First-principles data

bulk AlP (F-43m) in which 1.56% of the aluminum sites are occupied by beryllium (impurity density 3.8×10²⁰ cm⁻³), neutral dopants arranged periodically, fixed undoped r2SCAN cell, without spin-orbit interaction
functional: HSE06 on r2SCAN geometries
remark: not checked against measurements
Fermi level below the valence band edge: 0.086 eV
Fermi level below the conduction band edge: 2.335 eV

crystalline GaAlAs2 (P-4m2) with 3.4×10²⁰ cm⁻³ of Cd impurities at 3.12% Ga-site occupancy, chemically ordered alloy, periodic neutral impurities, r2SCAN lattice of the undoped host, spin-orbit coupling neglected
functional: TASK on r2SCAN geometries
remark: not checked against measurements
Fermi level below the valence band edge (undoped host with as many holes in jellium): 0.126 eV

S-site-doped 2H-MoS2 (P63/mmc) with an atomic ratio Sb/(S + Sb) of 2.08% (7.7×10²⁰ cm⁻³), layered crystal in bulk form, neutral dopant superlattice, r2SCAN+rVV10 cell parameters of the undoped host, SOC excluded
functional: TASK on r2SCAN+rVV10 geometries
remark: not checked against measurements
Fermi level below the valence band edge (undoped host with as many holes in rigid bands): 0.400 eV
density of states at the Fermi level (undoped host with as many holes in rigid bands): 3.2e+21 per eV per cm³

Mo-site-doped 2H-MoSe2 (P63/mmc) with an atomic ratio Ti/(Mo + Ti) of 4.17% (6.7×10²⁰ cm⁻³), layered crystal in bulk form, neutral dopant superlattice, r2SCAN+rVV10 cell parameters of the undoped host, SOC excluded
functional: r2SCAN on r2SCAN+rVV10 geometries
remark: not checked against measurements
Fermi level below the valence band edge (undoped host with as many holes in rigid bands): 0.402 eV
density of states at the Fermi level (undoped host with as many holes in rigid bands): 8.7e+21 per eV per cm³

bulk ZnTe (F-43m) in which 3.12% of the tellurium sites are occupied by phosphorus (impurity density 5.6×10²⁰ cm⁻³), periodically arranged neutral impurities, cell dimensions from r2SCAN+rVV10 for the undoped crystal, no spin-orbit interaction
functional: DFT (r2SCAN)
remark: not checked against measurements
Fermi level below the valence band edge (undoped host with as many holes in jellium): 0.160 eV

AlAs (F-43m) with 6.25% of the As atoms replaced by C (1.4×10²¹ cm⁻³), neutral dopants arranged periodically, fixed undoped r2SCAN cell, without spin-orbit interaction
functional: HSE06 on r2SCAN geometries
remark: not checked against measurements
Fermi level below the valence band edge: 0.209 eV
Fermi level below the conduction band edge: 2.164 eV

ZnTe (F-43m) with Sb on 3.12% of the Te sites (5.6×10²⁰ cm⁻³), periodic array of neutral dopants, at the undoped r2SCAN+rVV10 lattice, no spin-orbit coupling
functional: TASK on r2SCAN geometries
remark: not checked against measurements
Fermi level below the valence band edge (undoped host with as many holes in jellium): 0.164 eV

zinc-doped γ-InSe, R3m, with Zn substituting for 6.25% of the In atoms (1.1×10²¹ /cm³), 3D bulk layered phase, charge-neutral ordered dopants, site bonded to 3 Se and 1 In, lower half of its layer along z, undoped r2SCAN+rVV10 cell, 3m dopant site, no spin-orbit
functional: TASK on r2SCAN+rVV10 geometries
remark: not checked against measurements; another form is close in energy, and other methods may prefer it
Fermi level below the valence band edge (undoped host with as many holes in rigid bands): 0.483 eV
density of states at the Fermi level (undoped host with as many holes in rigid bands): 3.9e+21 per eV per cm³